{"formula": "CsGaS₂-mC16", "case": "(001) surface, 11.0 Å thick film", "xc": "rSCAN", "remark": "doubtful: it includes the strain energy of another functional's geometry", "E_surf [J/m2]": 0.4}
{"formula": "KLaSi₂O₆", "sg": "Pmn2₁, orthorhombic", "xc": "PBEsol", "enthalpy of formation [eV atom⁻¹]": -2.6}
{"formula": "trigonal BaSi2", "sg": "P-3m1", "case": "K substituting for Ba, 1 in 9", "xc": "LDA", "remark": "doubtful: it includes the strain energy of another functional's geometry", "substitution energy E_sub [eV]": 1.4}
{"formula": "ordered Cs₀.₅K₀.₅Cl", "sg": "P4/mmm, tetragonal", "xc": "r2SCAN", "volume [Å3/atom]": 32}